{"compound": "In_W point defect in suspended monolayer 2H-WSe₂", "method": "hybrid DFT (HSE06)", "remark": "such sites, shapes and spins missed their lab check", "shortest In–Se interatomic distance at charge +1 [Å]": 2.66, "Bader partial charge on the In atom, cell charge +1 [e]": 1.19, "shortest In–Se interatomic distance at charge 0 [Å]": 2.68, "Bader partial charge on the In atom, cell charge 0 [e]": 1.21, "shortest In–Se interatomic distance at charge -1 [Å]": 2.66, "Bader partial charge on the In atom, cell charge -1 [e]": 1.23}
{"compound": "2H-MoSe2", "space_group": "P63/mmc", "system": "In on Mo's site", "method": "hybrid DFT (HSE06)", "distance between In and its nearest neighbor Se in the 0 charge state [Å]": 2.66, "distance of the In atom from the lattice site, charge 0 [Å]": 0.07, "distance between In and its nearest neighbor Se in the -1 charge state [Å]": 2.66, "distance of the In atom from the lattice site, charge -1 [Å]": 0.07, "distance between In and its nearest neighbor Se in the -2 charge state [Å]": 2.63, "distance of the In atom from the lattice site, charge -2 [Å]": 0.09}